At the r2SCAN+rVV10 level, a neutral Sb atom on N's site in H-covered AlN(0001)-2×2 with N adatoms (A_cell = 1.00 nm²) (remark: includes a rearrangement of the surface; charges from the smooth valence density) shows a Bader charge of the Sb atom (in an adatom's place) of -0.99 e, a Bader charge of the Sb atom (in the second atomic layer) of -1.80 e and a Bader charge of the Sb atom (in the fourth atomic layer) of -2.07 e.